Computed values

double perovskite Sr₂ZnMoO₆ (I4/m), Al_{Zn}, in the growth that favours it most
functional: r2SCAN with HSE06 band edges
remark: further charges may be stable
formation energy with Fermi level in mid gap: -1.33 eV

cubic NpAl₂(1 1 0) surface (Fd-3m), half a plane of Al termination above NpAl
functional: r²SCAN
tensile surface stress averaged over directions: 0.7 N/m